Calculated properties

r²SCAN+U run on Al1 O3 V1 (space group R-3, #148) finished: calculated Kane parameter Ep for the transition across the lowest direct bandgap = 0.01 eV, calculated absorption onset relative to the band gap = 0.11 eV, refractive-index anisotropy at 589 nm = 0.272, RI at 589 nm = 2.20
r2SCAN run on Ba1 F4 O1 Ti1 (space group Pbcm, #57), gap: HSE06, wavelength: 589, thickness: 500 finished: calculated Kane parameter Ep for the transition across the lowest direct bandgap = 1.03 eV